Simulation summary

DFT (r2SCAN) gives V5Cr4Ru (P4/mmm) a CIE L* of 81, a CIELAB a* of 0.00, a CIE b* of -2 and a C* of 2.
DFT (r2SCAN) predicts that Ga4TiO8 (C2/m) has a main component Vzz of the EFG tensor at Ti of -5.13 ×10²¹ V/m², an asymmetry parameter η of the Ti EFG tensor of 0.54, a Ti NQCC (absolute value) of 30.7 MHz and a highest ν_NQR(Ti) of 6.37 MHz.
r2SCAN+U gives Na2CoGeO4 (Pc) an n-type DOS effective mass of 0.24 m_e, a Nc at 300 K of 3e+18 cm^-3, an energy offset of the next same-spin conduction band of 3.21 eV, an absolute energy difference between the majority- and minority-spin conduction band edges of 0.21 eV, a mh of 11 m_e and an effective hole mass for density of states calculations of 9.0 m_e.
DFT (r2SCAN) gives CaLaIn (P3m1) a −Re(ε)/Im(ε) at a wavelength of 633 nm of 0.20, an opaque-surface solar absorptance α_sol of 44 %, a luminous transmittance of a 10 nm thick film of 30 %, a hyperbolic bandwidth of 0.00 eV and an average imaginary part of the interband relative permittivity (800–2500 nm) of 39.
DFT (r2SCAN) predicts that FeCo3 (P4/nmm) has a position of the reflectivity dip of 560 nm and a R at the reflectance dip of 48 %.
r2SCAN+rVV10 predicts that SrLaAuTe3 (Cmcm) has an average volume per atom of 32.1 Å^3/atom.
DFT (r2SCAN) gives HfZrPdCu (Amm2) a density of states at the Fermi energy including spin-orbit interaction of 0.71 per eV per atom.
r2SCAN+rVV10 predicts that C11H10N4O (Aea2) has an average partial charge on carbon by Bader partitioning of 0.45 e, an average partial charge on hydrogen by Bader partitioning of 0.17 e, an average partial charge on oxygen by Bader partitioning of -1.25 e and an average partial charge on nitrogen by Bader partitioning of -1.33 e.